Computed values

compound & symmetry & system & functional & remark & migration barrier for interstitial Cu along the easiest path, by HSE06 [eV] \\
\hline
natisite-type VLi2SiO5 & - & - & HSE06 (on a learned potential's structures, which DFT didn't relax again where its forces were small, with any size correction from that potential's own relaxations, and in HSE06's lattice) & here with no correction for the supercell's size & 0.421 \\
åkermanite (MgCa2Si2O7) & - & - & HSE06 (on a learned potential's structures, which DFT didn't relax again where its forces were small, with any size correction from that potential's own relaxations, and in HSE06's lattice) & here with no correction for the supercell's size & 0.985 \\
Ca2V3O8 & C2/m & - & HSE06 (on a learned potential's structures, which DFT didn't relax again where its forces were small, with any size correction from that potential's own relaxations, and in HSE06's lattice) & - & 0.478 \\
Al2GeO5 & Cmcm & - & a search for hops corrected in HSE06 (with a learned potential, which alone relaxed some or all structures) & - & 1.072 \\
CaWO4 & I41/a & ion: Cu, by: interstitial, directions: 1 & a search for hops corrected in HSE06 (with a learned potential, which alone relaxed some or all structures) & - & 1.09 \\
Sc2C3N6 & #167 & - & a search for hops corrected in HSE06 (with a learned potential, which alone relaxed some or all structures) & - & 1.352 \\
Ti2La2O7 pyrochlore & - & - & a search for hops corrected in HSE06 (with a learned potential, which alone relaxed some or all structures) & - & 1.465 \\
TiGdO3Cl & #12 & - & a search for hops corrected in HSE06 (with a learned potential, which alone relaxed some or all structures) & - & 0.678 \\
cation-ordered wurtzite WZn3N4 & - & - & a search for hops corrected in HSE06 (with a learned potential, which alone relaxed some or all structures) & - & 0.525 \\
SrGeTeO6 & P312 & - & HSE06 (on a learned potential's structures, which DFT didn't relax again where its forces were small, with any size correction from that potential's own relaxations, and in HSE06's lattice) & here with no correction for the supercell's size & 0.445 \\
VYO4 & #141 & ion: Cu, by: interstitial, directions: 1 & HSE06 (on a learned potential's structures, which DFT didn't relax again where its forces were small, with any size correction from that potential's own relaxations, and in HSE06's lattice) & - & 0.046 \\
GaInMgO4 & #74 & ion: Cu, by: interstitial, directions: 1 & HSE06 (on a learned potential's structures, which DFT didn't relax again where its forces were small, with any size correction from that potential's own relaxations, and in HSE06's lattice) & - & 0.425 \\
BaGeTeO6 & #149 & ion: Cu, by: interstitial, directions: 1 & a search for hops corrected in HSE06 (with a learned potential, which alone relaxed some or all structures) & here with no correction for the supercell's size & 0.561 \\
Zn3MgO4 & #8 & - & a search for hops corrected in HSE06 (with a learned potential, which alone relaxed some or all structures) & - & 0.435 \\
GeSi2O6 & #15 & - & HSE06 (on a learned potential's structures, which DFT didn't relax again where its forces were small, with any size correction from that potential's own relaxations, and in HSE06's lattice) & - & 0.401 \\
Cr2TeO6 & P42/mnm & - & HSE06 (on a learned potential's structures, which DFT didn't relax again where its forces were small, with any size correction from that potential's own relaxations, and in HSE06's lattice) & - & 1.199 \\
RaGe4O9 & #150 & - & a search for hops corrected in HSE06 (with a learned potential, which alone relaxed some or all structures) & - & 1.371 \\
V2Ca2O7 & #2 & ion: Cu, by: interstitial, directions: 1 & a search for hops corrected in HSE06 (with a learned potential, which alone relaxed some or all structures) & - & 0.84 \\
GaOF & #62 & ion: Cu, by: interstitial, directions: 1 & HSE06 (on a learned potential's structures, which DFT didn't relax again where its forces were small, with any size correction from that potential's own relaxations, and in HSE06's lattice) & - & 0.12 \\
α-Mn2GeO4 & - & ion: Cu, by: interstitial, directions: 1 & a search for hops corrected in HSE06 (with a learned potential, which alone relaxed some or all structures) & - & 0.973 \\
tetragonal zircon VBiO4 & - & - & HSE06 (on a learned potential's structures, which DFT didn't relax again where its forces were small, with any size correction from that potential's own relaxations, and in HSE06's lattice) & - & 0.036 \\
CrGeSbO6 & #113 & ion: Cu, by: interstitial, directions: 1 & HSE06 (on a learned potential's structures, which DFT didn't relax again where its forces were small, with any size correction from that potential's own relaxations, and in HSE06's lattice) & - & 1.676 \\
Sc2Ge2O7 & #14 & - & a search for hops corrected in HSE06 (with a learned potential, which alone relaxed some or all structures) & here with no correction for the supercell's size & 0.953 \\
V2Cd3O8 & #64 & ion: Cu, by: interstitial, directions: 1 & a search for hops corrected in HSE06 (with a learned potential, which alone relaxed some or all structures) & - & 0.41 \\